Computed values

Calculations on a sheet of monoclinic MgMoF6 [C2/m] (thickness 1 layer) with rVV10 yield a magnetic moment of 0.25 μ_B/atom.
Calculations on a (100)-oriented tetragonal YMn2B2 surface [I4/mmm] (slab thickness = 6.9 Å) with PBEsol yield a magnetic moment of 0.72 μ_B/atom.
Calculations on a (100)-oriented CuAl2-type iron digermanide surface (slab thickness = 8.7 Å) with r2SCAN yield a magnetic moment of 0.67 μ_B/atom.
Calculations on a (100)-oriented tetragonal BaCoSi surface [P4/nmm] (slab thickness = 3.9 Å) with GAM yield a magnetic moment of 0.13 μ_B/atom.
Calculations on a sheet of monoclinic HfVS2Se2 [Pm] (thickness of 2 layers) with LDA yield a magnetic moment of 0.17 μ_B/atom.
With r2SCAN, we obtain for a (001) film of NdTe (about 10 Å thick, with Y for the outermost Nd) a magnetic moment of 0.60 μ_B/atom.
With r2SCAN, we obtain for a (110)-oriented cubic TiVFeCo surface [F-43m] (slab thickness = 4.1 Å) (remark: doubtful) a magnetic moment of 0.02 μ_B/atom.
With rVV10, we obtain for a (001)-oriented tetragonal IrCo surface [I41/amd] (slab thickness = 3.7 Å) (remark: doubtful) a magnetic moment of 0.68 μ_B/atom.
Calculations on monoclinic Co2TeO3Cl2 [P21/m] with r2SCAN yield a magnetic moment of 0.75 μ_B/atom.
With HSE06, we obtain for hexagonal neptunium(III) chloride (NpCl3) [P63/m] a magnetic moment of 1.00 μ_B/atom.
With rev-vdW-DF2, we obtain for monoclinic Cu2BrCl3 [Pm] a magnetic moment of 0.14 μ_B/atom.
With PBEsol+SOC, we obtain for a (110)-oriented cubic MnRuIrGe surface [F-43m] (slab thickness = 4.2 Å) a magnetic moment of 0.84 μ_B/atom.
Calculations on tetragonal FePt2 [I4/mmm] with LDA+SOC yield a magnetic moment of 1.10 μ_B/atom.
Calculations on the (110) surface of Cr2FeAl [F-43m] (4.0 Å film) with r2SCAN (remark: doubtful) yield a magnetic moment of 0.71 μ_B/atom.
With r2SCAN+rVV10, we obtain for a (100)-oriented monoclinic Co4Ni8Cu surface [C2/m] (slab thickness = 11.6 Å) a magnetic moment of 1.05 μ_B/atom.
Calculations on the (100) surface of FeCo5Ni12 [Cmmm] (10.4 Å film) with PBEsol yield a magnetic moment of 1.08 μ_B/atom.